First-principles data

r2SCAN meta-GGA run on Ti2In5 in P4/mbm, (100) surface, 14.9 Å film finished: specific surface energy = 1.22 J/m2
PBEsol+D3(BJ) run on Hg2SSe in I-42d, (110) surface, 12.7 Å film (remark: doubtful: it includes the strain energy of another functional's geometry) finished: specific surface energy = 0.43 J/m2
GGA-PBEsol run on IrBiSe in P213, (001) surface, 12.6 Å film finished: specific surface energy = 1.06 J/m2
HSE06 hybrid DFT run on Ti2CSb in P63/mmc, (10-10) face, t_film = 5.6 Å (remark: doubtful: it includes the strain energy of another functional's geometry) finished: specific surface energy = 2.28 J/m2
r²SCAN+SOC run on CsBr3 in Pnma, (001) face, t_film = 14.3 Å (remark: doubtful: it includes the strain energy of another functional's geometry) finished: specific surface energy = 0.10 J/m2
HSE06 hybrid DFT run on NiCuSn6 in R-3, (10-10) face, t_film = 8.9 Å (remark: doubtful: it includes the strain energy of another functional's geometry) finished: specific surface energy = 0.44 J/m2
r²SCAN+SOC run on VMo2 in Cmcm, (010) face, t_film = 13.0 Å finished: specific surface energy = 3.10 J/m2
optB86b-vdW run on NiAl4 in I4/mmm, (110) face, t_film = 3.9 Å (remark: doubtful: it includes the strain energy of another functional's geometry) finished: specific surface energy = 1.47 J/m2
SevenNet-l3i5 (machine-learned potential) run on HfTi3C2N2 in P4mm, (110) face, t_film = 4.4 Å finished: specific surface energy = 1.41 J/m2
GGA-PBEsol run on Co2Pt in I4/mmm, (110) face, t_film = 5.6 Å finished: specific surface energy = 2.64 J/m2
HISS run on BaRuIrAs2 in I-4m2, (100) face, t_film = 8.2 Å (remark: doubtful: it includes the strain energy of another functional's geometry) finished: specific surface energy = 1.22 J/m2
HSE06 hybrid DFT run on MgGa12 in Im-3, (001) surface, 3.9 Å film (remark: doubtful: it includes the strain energy of another functional's geometry) finished: specific surface energy = 0.58 J/m2